Relaxed structures from a DFT study of Al(C2H5)2(EtCp) adsorbed on Al-terminated Ni2Al3(10-11)

They can include metastable forms and reference structures, such as a clean host or a free molecule. Learned potentials proposed many of the starting structures, and made any amorphous part.

A slab (Al97C11H19Ni48), relaxed in rev-vdW-DF2 with the first 80 atoms held:
175
Lattice="14.4624 0 0 -5.5086 13.3723 0 0 0 27.5" pbc="T T F"
Al 3.022 0.398 6
Al 11.372 2.069 6
Al 5.26 3.741 6
Al -0.852 5.412 6
Al 7.498 7.084 6
Al 1.386 8.755 6
Al 9.737 10.427 6
Al 3.625 12.099 6
Al 5.679 1.039 6.108
Al 8.526 1.554 6.054
Al -0.432 2.711 6.108
Al 2.414 3.226 6.054
Al 7.918 4.382 6.108
Al 10.764 4.897 6.054
Al 1.806 6.054 6.108
Al 4.652 6.569 6.054
Al 10.156 7.725 6.108
Al -1.46 8.24 6.054
Al 4.044 9.397 6.108
Al 6.891 9.912 6.054
Al -2.068 11.068 6.108
Al 0.779 11.583 6.054
Al 6.283 12.74 6.108
Al -5.333 13.255 6.054
Ni 1.365 1.507 7.418
Ni 9.716 3.178 7.418
Ni 3.604 4.85 7.418
Ni -2.508 6.521 7.418
Ni 5.842 8.193 7.418
Ni -0.27 9.864 7.418
Ni 8.081 11.536 7.418
Ni 1.969 13.207 7.418
Ni 10.133 0.478 7.528
Ni 4.022 2.149 7.528
Ni 12.372 3.821 7.528
Ni 6.26 5.492 7.528
Ni 0.148 7.164 7.528
Ni 8.498 8.835 7.528
Ni 2.386 10.507 7.528
Ni -3.725 12.178 7.528
Al 5.819 0.945 8.839
Al -0.292 2.617 8.839
Al 8.058 4.288 8.839
Al 1.946 5.96 8.839
Al 10.296 7.631 8.839
Al 4.184 9.303 8.839
Al -1.928 10.974 8.839
Al 6.423 12.646 8.839
Al 2.973 0.43 8.892
Al 8.477 1.587 8.946
Al 11.324 2.102 8.892
Al 2.365 3.258 8.946
Al 5.212 3.773 8.892
Al 10.716 4.929 8.946
Al -0.9 5.445 8.892
Al 4.604 6.601 8.946
Al 7.45 7.116 8.892
Al -1.508 8.273 8.946
Al 1.338 8.788 8.892
Al 6.843 9.944 8.946
Al 9.689 10.459 8.892
Al 0.73 11.616 8.946
Al 3.577 12.131 8.892
Al -5.381 13.287 8.946
Ni 10.275 0.383 10.257
Ni 4.163 2.054 10.257
Ni 12.514 3.726 10.257
Ni 6.402 5.397 10.257
Ni 0.29 7.069 10.257
Ni 8.64 8.74 10.257
Ni 2.529 10.412 10.257
Ni -3.583 12.083 10.257
Ni 12.932 1.025 10.366
Ni 6.82 2.696 10.366
Ni 0.708 4.368 10.366
Ni 9.058 6.04 10.366
Ni 2.946 7.711 10.366
Ni -3.166 9.383 10.366
Ni 5.185 11.054 10.366
Ni -0.927 12.726 10.366
Al 8.607 1.505 11.646
Al 2.496 3.171 11.648
Al 4.734 6.514 11.646
Al -1.384 8.188 11.645
Al 6.974 9.855 11.644
Al 0.865 11.528 11.65
Al -5.247 13.199 11.64
Al 5.793 0.956 11.717
Al -0.336 2.652 11.748
Al 8.033 4.303 11.711
Al 10.855 4.831 11.694
Al -0.944 5.494 11.746
Al 1.916 5.975 11.721
Al 10.273 7.648 11.719
Al 4.156 9.323 11.717
Al -1.956 10.997 11.724
Al 6.397 12.665 11.714
Al 2.944 0.453 11.771
Al 11.266 2.123 11.754
Al 5.172 3.8 11.771
Al 7.41 7.143 11.774
Al 1.303 8.807 11.789
Al 9.654 10.481 11.773
Al 3.543 12.161 11.784
Ni 13.109 0.928 13.178
Ni 6.967 2.58 13.176
Ni 0.871 4.238 13.221
Ni 9.207 5.938 13.178
Ni 3.12 7.595 13.2
Ni -2.99 9.273 13.195
Ni 5.362 10.947 13.197
Ni -0.74 12.598 13.208
Ni 1.308 1.545 13.253
Ni 9.641 3.249 13.26
Ni 3.526 4.91 13.269
Ni -2.61 6.552 13.291
Ni 5.75 8.256 13.279
Ni -0.35 9.918 13.284
Ni 8.003 11.572 13.266
Ni 1.903 13.277 13.304
Al 8.763 1.454 14.439
Al 2.671 3.057 14.434
Al 4.905 6.399 14.435
Al -1.191 8.031 14.402
Al 7.152 9.733 14.433
Al 1.067 11.398 14.434
Al -5.09 13.081 14.42
Al 3.039 0.373 14.484
Al 5.611 1.083 14.478
Al 11.429 2.155 14.476
Al 5.275 3.736 14.481
Al 7.862 4.406 14.473
Al -0.891 5.349 14.452
Al 1.717 6.091 14.465
Al 7.507 7.068 14.483
Al 10.101 7.761 14.484
Al 1.396 8.725 14.512
Al 3.965 9.458 14.473
Al 9.758 10.411 14.486
Al -2.124 11.1 14.488
Al 3.671 12.121 14.498
Al 6.261 12.798 14.451
Al -0.356 2.641 14.598
Al 10.828 4.829 14.636
C -1.103 2.898 16.511
Al 10.696 0.794 16.63
C 11.803 2.735 16.597
C 11.252 4.191 16.58
H 8.166 1.785 16.784
H -2.779 7.017 16.815
C -0.893 4.315 16.932
C 12.392 5.014 17.045
H -0.575 2.169 17.149
H 10.319 4.315 17.151
H 0.084 4.722 17.208
H 5.809 11.02 17.162
C 8.883 1.214 17.415
H 7.379 13.009 17.457
H 8.392 0.232 17.556
H 11.609 2.369 17.639
C -2.224 6.408 17.561
H -1.231 6.875 17.676
C 6.339 13.042 17.832
C 5.826 11.62 18.089
H 4.795 11.619 18.478
H 9.44 2.948 18.653
H 11.9 0.226 18.789
C 9.005 1.942 18.766
H 10.452 6.061 18.778
H 6.45 11.074 18.816
C 11.47 6.462 18.89
H -3.078 7.5 19.241
H 8.025 2.068 19.255
H 9.65 1.386 19.465
H 11.984 5.876 19.666

A slab (Al97C11H19Ni48), relaxed in rev-vdW-DF2 with the first 80 atoms held:
175
Lattice="14.4624 0 0 -5.5086 13.3723 0 0 0 27.5" pbc="T T F"
Al 3.022 0.398 6
Al 11.372 2.069 6
Al 5.26 3.741 6
Al -0.852 5.412 6
Al 7.498 7.084 6
Al 1.386 8.755 6
Al 9.737 10.427 6
Al 3.625 12.099 6
Al 5.679 1.039 6.108
Al 8.526 1.554 6.054
Al -0.432 2.711 6.108
Al 2.414 3.226 6.054
Al 7.918 4.382 6.108
Al 10.764 4.897 6.054
Al 1.806 6.054 6.108
Al 4.652 6.569 6.054
Al 10.156 7.725 6.108
Al -1.46 8.24 6.054
Al 4.044 9.397 6.108
Al 6.891 9.912 6.054
Al -2.068 11.068 6.108
Al 0.779 11.583 6.054
Al 6.283 12.74 6.108
Al -5.333 13.255 6.054
Ni 1.365 1.507 7.418
Ni 9.716 3.178 7.418
Ni 3.604 4.85 7.418
Ni -2.508 6.521 7.418
Ni 5.842 8.193 7.418
Ni -0.27 9.864 7.418
Ni 8.081 11.536 7.418
Ni 1.969 13.207 7.418
Ni 10.133 0.478 7.528
Ni 4.022 2.149 7.528
Ni 12.372 3.821 7.528
Ni 6.26 5.492 7.528
Ni 0.148 7.164 7.528
Ni 8.498 8.835 7.528
Ni 2.386 10.507 7.528
Ni -3.725 12.178 7.528
Al 5.819 0.945 8.839
Al -0.292 2.617 8.839
Al 8.058 4.288 8.839
Al 1.946 5.96 8.839
Al 10.296 7.631 8.839
Al 4.184 9.303 8.839
Al -1.928 10.974 8.839
Al 6.423 12.646 8.839
Al 2.973 0.43 8.892
Al 8.477 1.587 8.946
Al 11.324 2.102 8.892
Al 2.365 3.258 8.946
Al 5.212 3.773 8.892
Al 10.716 4.929 8.946
Al -0.9 5.445 8.892
Al 4.604 6.601 8.946
Al 7.45 7.116 8.892
Al -1.508 8.273 8.946
Al 1.338 8.788 8.892
Al 6.843 9.944 8.946
Al 9.689 10.459 8.892
Al 0.73 11.616 8.946
Al 3.577 12.131 8.892
Al -5.381 13.287 8.946
Ni 10.275 0.383 10.257
Ni 4.163 2.054 10.257
Ni 12.514 3.726 10.257
Ni 6.402 5.397 10.257
Ni 0.29 7.069 10.257
Ni 8.64 8.74 10.257
Ni 2.529 10.412 10.257
Ni -3.583 12.083 10.257
Ni 12.932 1.025 10.366
Ni 6.82 2.696 10.366
Ni 0.708 4.368 10.366
Ni 9.058 6.04 10.366
Ni 2.946 7.711 10.366
Ni -3.166 9.383 10.366
Ni 5.185 11.054 10.366
Ni -0.927 12.726 10.366
Al 2.484 3.168 11.641
Al -1.375 8.2 11.641
Al 6.971 9.869 11.641
Al 0.847 11.52 11.642
Al 2.935 0.467 11.733
Al 5.79 0.958 11.713
Al 8.6 1.497 11.651
Al 11.265 2.142 11.746
Al 8.026 4.312 11.715
Al 10.845 4.852 11.651
Al 1.914 5.972 11.73
Al 4.734 6.514 11.651
Al 10.273 7.651 11.71
Al 4.163 9.327 11.729
Al 9.641 10.481 11.735
Al -5.244 13.194 11.673
Al -0.347 2.656 11.762
Al 5.168 3.794 11.779
Al -0.934 5.488 11.771
Al 7.416 7.148 11.78
Al 1.313 8.805 11.786
Al -1.986 11.015 11.767
Al 3.521 12.145 11.764
Al 6.361 12.681 11.765
Ni 13.072 0.925 13.159
Ni 1.291 1.535 13.219
Ni 6.98 2.583 13.195
Ni 0.88 4.224 13.244
Ni 9.23 5.931 13.207
Ni 3.125 7.591 13.212
Ni -2.973 9.27 13.208
Ni 5.388 10.945 13.244
Ni 8.026 11.596 13.218
Ni -0.746 12.588 13.22
Ni 9.617 3.247 13.252
Ni 3.518 4.904 13.281
Ni -2.603 6.581 13.263
Ni 5.76 8.251 13.284
Ni -0.325 9.903 13.284
Ni 1.88 13.272 13.265
Al 2.967 0.302 14.403
Al 8.764 1.414 14.439
Al 2.7 2.995 14.394
Al 11.012 4.713 14.439
Al 4.913 6.393 14.436
Al -1.171 8.018 14.42
Al 7.222 9.73 14.393
Al 9.808 10.52 14.403
Al 1.113 11.392 14.417
Al 3.719 12.181 14.449
Al 5.578 1.087 14.464
Al 11.366 2.045 14.462
Al 5.273 3.73 14.496
Al 7.859 4.419 14.481
Al -0.883 5.317 14.466
Al 1.712 6.085 14.484
Al 7.512 7.071 14.496
Al 10.071 7.81 14.459
Al 1.417 8.728 14.509
Al 3.969 9.48 14.479
Al -2.021 11.033 14.597
Al -5.266 13.215 14.582
Al -0.369 2.622 14.652
Al 6.404 12.697 14.676
C 14.098 0.245 16.589
C -0.514 1.807 16.552
C 7.128 13.068 16.607
Al -3.895 12.299 16.681
C 12.543 2.014 17.004
H 9.852 0.021 17.103
C 11.832 0.845 17.099
H 3.018 1.127 17.183
H 0.228 2.31 17.195
H 7.02 12.143 17.197
H -0.743 12.642 17.241
H 12.154 2.989 17.309
H 9.085 10.212 17.278
H 0.06 0.015 17.593
C 2.82 0.171 17.698
C 10.48 0.688 17.724
H 9.968 1.665 17.759
H -3.728 10.035 17.846
C 9.901 10.76 17.783
C -1.367 12.888 18.119
H 2.231 0.442 18.598
H -1.531 11.945 18.666
H 4.745 0.17 18.77
C 10.575 0.099 19.141
H 5.545 12.481 19.127
C 9.458 11.177 19.195
H 8.593 11.861 19.17
H 4.065 13.355 19.578
H -4.2 11.695 19.741
H 11.166 0.751 19.799
H 9.159 10.309 19.806

A slab (Al97C11H19Ni48), relaxed in rev-vdW-DF2 with the first 80 atoms held:
175
Lattice="14.4624 0 0 -5.5086 13.3723 0 0 0 27.5" pbc="T T F"
Al 3.022 0.398 6
Al 11.372 2.069 6
Al 5.26 3.741 6
Al -0.852 5.412 6
Al 7.498 7.084 6
Al 1.386 8.755 6
Al 9.737 10.427 6
Al 3.625 12.099 6
Al 5.679 1.039 6.108
Al 8.526 1.554 6.054
Al -0.432 2.711 6.108
Al 2.414 3.226 6.054
Al 7.918 4.382 6.108
Al 10.764 4.897 6.054
Al 1.806 6.054 6.108
Al 4.652 6.569 6.054
Al 10.156 7.725 6.108
Al -1.46 8.24 6.054
Al 4.044 9.397 6.108
Al 6.891 9.912 6.054
Al -2.068 11.068 6.108
Al 0.779 11.583 6.054
Al 6.283 12.74 6.108
Al -5.333 13.255 6.054
Ni 1.365 1.507 7.418
Ni 9.716 3.178 7.418
Ni 3.604 4.85 7.418
Ni -2.508 6.521 7.418
Ni 5.842 8.193 7.418
Ni -0.27 9.864 7.418
Ni 8.081 11.536 7.418
Ni 1.969 13.207 7.418
Ni 10.133 0.478 7.528
Ni 4.022 2.149 7.528
Ni 12.372 3.821 7.528
Ni 6.26 5.492 7.528
Ni 0.148 7.164 7.528
Ni 8.498 8.835 7.528
Ni 2.386 10.507 7.528
Ni -3.725 12.178 7.528
Al 5.819 0.945 8.839
Al -0.292 2.617 8.839
Al 8.058 4.288 8.839
Al 1.946 5.96 8.839
Al 10.296 7.631 8.839
Al 4.184 9.303 8.839
Al -1.928 10.974 8.839
Al 6.423 12.646 8.839
Al 2.973 0.43 8.892
Al 8.477 1.587 8.946
Al 11.324 2.102 8.892
Al 2.365 3.258 8.946
Al 5.212 3.773 8.892
Al 10.716 4.929 8.946
Al -0.9 5.445 8.892
Al 4.604 6.601 8.946
Al 7.45 7.116 8.892
Al -1.508 8.273 8.946
Al 1.338 8.788 8.892
Al 6.843 9.944 8.946
Al 9.689 10.459 8.892
Al 0.73 11.616 8.946
Al 3.577 12.131 8.892
Al -5.381 13.287 8.946
Ni 10.275 0.383 10.257
Ni 4.163 2.054 10.257
Ni 12.514 3.726 10.257
Ni 6.402 5.397 10.257
Ni 0.29 7.069 10.257
Ni 8.64 8.74 10.257
Ni 2.529 10.412 10.257
Ni -3.583 12.083 10.257
Ni 12.932 1.025 10.366
Ni 6.82 2.696 10.366
Ni 0.708 4.368 10.366
Ni 9.058 6.04 10.366
Ni 2.946 7.711 10.366
Ni -3.166 9.383 10.366
Ni 5.185 11.054 10.366
Ni -0.927 12.726 10.366
Al 8.61 1.506 11.645
Al 2.484 3.166 11.635
Al -1.386 8.185 11.645
Al 6.964 9.875 11.644
Al 0.861 11.528 11.646
Al -5.245 13.212 11.639
Al 5.798 0.965 11.725
Al -0.338 2.649 11.737
Al 10.863 4.83 11.671
Al 1.912 5.978 11.709
Al 4.727 6.511 11.675
Al 7.384 7.17 11.726
Al 10.262 7.66 11.739
Al 4.161 9.318 11.737
Al -1.966 10.995 11.739
Al 6.39 12.671 11.707
Al 2.947 0.452 11.781
Al 11.281 2.12 11.757
Al 5.151 3.785 11.751
Al 8.005 4.317 11.753
Al -0.938 5.482 11.758
Al 1.301 8.809 11.777
Al 9.655 10.502 11.76
Al 3.541 12.155 11.781
Ni 9.226 5.924 13.132
Ni 13.114 0.918 13.181
Ni 7.012 2.575 13.224
Ni 9.663 3.242 13.25
Ni 0.881 4.232 13.192
Ni 3.105 7.587 13.214
Ni -2.988 9.253 13.23
Ni 5.374 10.946 13.212
Ni 7.992 11.624 13.238
Ni -0.743 12.604 13.213
Ni 1.302 1.556 13.276
Ni 3.492 4.908 13.251
Ni -2.609 6.553 13.277
Ni -0.35 9.912 13.274
Ni 1.891 13.268 13.284
Ni 5.74 8.243 13.403
Al 8.838 1.386 14.413
Al 11.445 2.152 14.447
Al 2.734 3.031 14.411
Al 5.325 3.803 14.417
Al -0.912 5.306 14.439
Al 7.526 6.946 14.383
Al -1.188 8.018 14.407
Al 7.254 9.724 14.378
Al 9.767 10.441 14.444
Al 1.065 11.393 14.422
Al -5.086 13.087 14.432
Al 3.038 0.354 14.495
Al 5.601 1.116 14.482
Al -0.424 2.702 14.531
Al 1.682 6.084 14.462
Al 4.821 6.379 14.514
Al 1.384 8.73 14.492
Al 3.94 9.474 14.479
Al -2.105 11.082 14.517
Al 3.655 12.11 14.495
Al 6.216 12.825 14.462
Al 7.983 4.321 14.619
Al 10.861 4.825 14.605
Al 10.124 7.731 14.577
Al 6.233 7.879 16.361
C 8.319 5.109 16.494
H 4.151 5.995 16.574
C 8.089 6.672 16.562
C 9.526 7.281 16.551
C 9.779 4.964 16.819
H 7.12 10.319 16.941
C 10.408 6.189 16.968
H -2.153 7.178 16.97
H 9.638 8.217 17.116
H 10.219 4.024 17.166
H 7.681 4.574 17.218
C 4.748 6.727 17.163
H 3.192 8.267 17.319
C 6.512 9.543 17.445
H -2.098 5.486 17.492
C 11.765 6.411 17.555
H 7.685 6.862 17.59
H 5.512 10.001 17.555
H 5.327 6.052 17.825
C 3.753 7.577 17.971
H 3.011 6.949 18.492
H 4.261 8.19 18.73
H 8.159 8.89 18.75
C 7.124 9.26 18.829
C -2.793 6.877 19.017
H 11.107 7.818 19.098
H -1.788 7.045 19.429
H 6.552 8.501 19.387
H 7.154 10.166 19.456
H 11.164 6.122 19.636
